{"compound": "CmI₂Br", "space_group": "C2/m, monoclinic", "method": "r2SCAN+rVV10", "absolute local spin moment on curium including SOC [μB]": 6.58}
{"compound": "ScWF₆ (scandium tungsten fluoride)", "space_group": "R3̄, rhombohedral", "method": "r2SCAN+U", "abs(m_spin) on W (SOC) [μB]": 1.50}
{"compound": "Ba₃PuNb₂O₉ (barium plutonium niobium oxide)", "space_group": "P3̄m1, trigonal", "method": "r2SCAN+U", "abs(m_spin) on Pu (SOC) [μB]": 4.08}
{"compound": "MgInPuCl₆ (magnesium indium plutonium chloride)", "space_group": "P3̄1c, trigonal", "method": "r2SCAN+U", "abs(m_spin) on Pu (SOC) [μB]": 4.56, "total spin moment (SOC included) [μB per formula unit]": 4.86}
{"compound": "ZnCeSbO", "space_group": "P4/nmm, tetragonal", "method": "r²SCAN", "abs(m_spin) on Ce (SOC) [μB]": 0.92, "total spin moment (SOC included) [μB per formula unit]": 0.99}
{"compound": "K₃Tl₃AgBr₈ (potassium thallium silver bromide)", "space_group": "C2/m, monoclinic", "method": "r2SCAN+rVV10", "abs(m_spin) on Ag (SOC) [μB]": 0.31}
{"compound": "Ca2VPt4Ge3", "space_group": "P-4m2", "method": "r²SCAN", "abs(m_spin) on V (SOC) [μB]": 1.63}
{"compound": "Mn₂FeSnO₆ (manganese iron tin oxide)", "space_group": "P1, triclinic", "method": "r2SCAN+U", "abs(m_spin) on Fe (SOC) [μB]": 3.89, "total spin moment (SOC included) [μB per formula unit]": 4.00}